Calculated properties

| Formula | System | Method | Remark | Ga-N internuclear distance across the new bond in the optimized product structure [Å] |
|---|---|---|---|---|
| H/InN(0001), with the reaction site excluded from the H coverage | reaction Ga(C2H5)3(g) + NH2* → NH(Ga(C2H5)2)* + C2H6(g) (exchange with a surface group; the two bonds swap partners) at a surface In atom, H coverage of 3/4 monolayer, adjacent In-H group, surface supercell of 1.30 nm² | r²SCAN+rVV10 | the surface rearranged as it relaxed | 1.85 |